Calculations on In$_3$Ni$_3$Rh$_3$ScY$_2$ (#44) with SevenNet-l3i5 (machine-learned potential) (remark: doubtful) yield an energy relative to the composition-weighted average of ScRhNiIn and YRhNiIn in their F$\bar{4}$3m forms of -13.97 meV atom⁻¹.